Computed values

Compound & Space group & System & Method & Remark & Isotropic ¹³C hyperfine coupling a [MHz] & Axial ¹³C hyperfine coupling b (A∥ = a + 2b) [MHz] & Net spin on the atom (in its Voronoi cell) [electrons] \\
\hline
3C-SiC & F-43m, #216 & H interstitial defect (H$_{i}$), 3C polytype, charge 0, spin 1/2, about Cs symmetry, nucleus: C with 1 H at 1.08 Å and 3 Si at 1.87 Å, 2.74 Å from the atom with the most spin & PBEsol on HSE06 geometries & this charge is never the stable one; the cell is far too small for this state & 36.0 & 0.81 & 0.010 \\